Calculated properties

- ordered BaS0.2Se0.8 in Immm, +2.4% [010] uniaxial strain: PET-OMat-S (machine-learned potential) energy relative to the unstrained cell 4.467 meV/atom, uniaxial stress, positive in tension 1.556 GPa
- CdZn4SeTe4 in R3m, biaxially strained by -2.4% in the (10-10) plane: Stillinger-Weber (force field) energy relative to the unstrained cell 9.308 meV/atom, mean in-plane stress, positive in tension -2.300 GPa
- ordered Ga0.5Al0.5P in P-4m2, shear strain of +6.75% between the [100] and [001] directions: PBEsol energy relative to the unstrained cell 18.09 meV/atom, shear stress 4.229 GPa
- IrAsTe in Pmn2_1, biaxially strained by -2% in the (100) plane: SevenNet-0 (machine-learned potential) energy relative to the unstrained cell 7.865 meV/atom, mean in-plane stress, positive in tension -3.037 GPa
- Y2PdAg in P4/mmm, -1% biaxial strain in the (110) plane: PBEsol energy relative to the unstrained cell 1.794 meV/atom, mean in-plane stress, positive in tension -1.283 GPa
- Ag2HgSnS2Se2 in Fmm2, -1.2% biaxial strain in the (001) plane: PBEsol energy relative to the unstrained cell 1.011 meV/atom, mean in-plane stress, positive in tension -0.530 GPa
- InGaAl2N4 in P-42m, biaxially strained by +2% in the (001) plane: PBEsol energy relative to the unstrained cell 6.301 meV/atom, mean in-plane stress, positive in tension 4.224 GPa
- ordered Mg0.4Cd0.6Se in R-3m, shear strain of +5.4% between the [1-100] and [11-20] directions: PBEsol energy relative to the unstrained cell 7.303 meV/atom, shear stress 2.010 GPa
- ordered Mg0.5Zn0.5Se in R3m, biaxially strained by -3% in the (0001) plane: optPBE-vdW energy relative to the unstrained cell 14.70 meV/atom, mean in-plane stress, positive in tension -3.134 GPa
- In2Ga3As4Sb in R3m, biaxially strained by -1% in the (0001) plane: SG4 energy relative to the unstrained cell 2.063 meV/atom, mean in-plane stress, positive in tension -1.224 GPa
- NaCuC2 in P4/mmm, biaxially strained by -1% in the (110) plane: r2SCAN+D4 energy relative to the unstrained cell 2.787 meV/atom, mean in-plane stress, positive in tension -2.727 GPa
- Rb2PdS2 in Immm, -0.5% [100] uniaxial strain: r2SCAN+SOC energy relative to the unstrained cell 0.192 meV/atom, uniaxial stress, positive in tension -0.464 GPa
- NaCl-type CaTe, biaxially strained by +3% in the (110) plane: PBEsol energy relative to the unstrained cell 13.24 meV/atom, mean in-plane stress, positive in tension 2.188 GPa
- BaCu4As2 in Cmmm, biaxially strained by +1.2% in the (100) plane: r2SCAN (remark: doubtful) energy relative to the unstrained cell 2.428 meV/atom
- rock-salt HfC in Fm-3m, biaxially strained by +1% in the (111) plane: PET-OMAD-S (machine-learned potential) energy relative to the unstrained cell 3.278 meV/atom, mean in-plane stress, positive in tension 4.258 GPa
- Ag2HgGeSSe3 in Cm, biaxially strained by -0.5% in the (001) plane: PBEsol energy relative to the unstrained cell 0.166 meV/atom, mean in-plane stress, positive in tension -0.217 GPa
- BiSbSTe2 in Cm, +2% uniaxial deformation along [010], cell otherwise fixed: r2SCAN+D3(BJ) energy relative to the unstrained cell 2.955 meV/atom, uniaxial stress, positive in tension 1.518 GPa
- MoN2 in P-6m2, biaxially strained by -3% in the (0001) plane: B1WC energy relative to the unstrained cell 40.45 meV/atom, mean in-plane stress, positive in tension -24.04 GPa
- ilmenite-type ZnTiO3 in R-3, biaxially strained by -1.2% in the (0001) plane: SG4 energy relative to the unstrained cell 4.121 meV/atom, mean in-plane stress, positive in tension -4.927 GPa
- ZnTe in F-43m, +1.2% [001] uniaxial strain: r2SCAN energy relative to the unstrained cell 0.547 meV/atom, uniaxial stress, positive in tension 0.542 GPa
- TiNi5 in Cmmm, -3% [001] uniaxial strain: MEAM (force field) energy relative to the unstrained cell 6.528 meV/atom, uniaxial stress, positive in tension -5.946 GPa
- Al2PAs in P3m1, -2.4% biaxial strain in the (0001) plane: PBEsol energy relative to the unstrained cell 14.21 meV/atom, mean in-plane stress, positive in tension -4.461 GPa
- B-Ta2O5, biaxially strained by -1.5% in the (001) plane: r2SCAN+SOC energy relative to the unstrained cell 5.044 meV/atom, mean in-plane stress, positive in tension -4.569 GPa
- RbKCaH4 in I4mm, shear strain of +3.6% between the [001] and [100] directions: BEEF-vdW energy relative to the unstrained cell 1.034 meV/atom, shear stress 0.433 GPa
- InAl2NP2 in I-4m2, shear strain of +2.25% between the [100] and [001] directions: MS2 energy relative to the unstrained cell 1.610 meV/atom, shear stress 1.176 GPa
- Ca4Pt2FeNiN2 in I4/mmm, biaxially strained by -0.8% in the (001) plane: MACE-MPA-0 (machine-learned potential) energy relative to the unstrained cell 1.301 meV/atom, mean in-plane stress, positive in tension -1.489 GPa
- tetragonal SrCuO2, +3.6% [110] uniaxial strain: MACE-MPA-0 (machine-learned potential) energy relative to the unstrained cell 12.82 meV/atom, uniaxial stress, positive in tension 8.307 GPa
- AlSnTe3 in P-31m, biaxially strained by +2% in the (0001) plane: r2SCAN+rVV10 energy relative to the unstrained cell 8.542 meV/atom, mean in-plane stress, positive in tension 2.042 GPa
- C40 CrSi2, -1.2% [0001] uniaxial strain: PBEsol energy relative to the unstrained cell 2.145 meV/atom, uniaxial stress, positive in tension -4.929 GPa
- HfZrSe2Te2 in Cm, (100) biaxial strain, ε∥ = +3%, ε⊥ = 0: optPBE-vdW energy relative to the unstrained cell 14.21 meV/atom, mean in-plane stress, positive in tension 2.601 GPa
- Tl3TeBr in C2/m, biaxially strained by +3% in the (100) plane: WC energy relative to the unstrained cell 2.810 meV/atom, mean in-plane stress, positive in tension 0.362 GPa
- ZnMoN2 in P6_3/mmc, biaxially strained by +0.75% in the (10-10) plane: PBEsol energy relative to the unstrained cell 1.770 meV/atom, mean in-plane stress, positive in tension 3.861 GPa